First-principles data

Nb2MoReSeS7, sheet by DFT (PBEsol) -> a-axis lattice constant 3.231 angstrom, unit cell dimension b 11.14 angstrom, average nearest-neighbor distance 2.411 angstrom, vertical distance between the top and bottom atoms 3.328 angstrom, smallest first-neighbour distance of rhenium 2.353 angstrom, longest center-to-vertex distance in the Re coordination polyhedron 2.482 angstrom
ordered Hf0.5Ti0.5O2 (space group I4_1md), ε_biax = +0.75% in the (001) plane by hybrid DFT (HSE06) -> calculated energy band gap 3.88 eV [experimental value: Hf0.5Ti0.5O2 (orthorhombic, Pbcn): optical gap 3.42 eV (film, annealed, indirect allowed transition, XPS Hf:Ti 0.38:0.62, optical absorption)]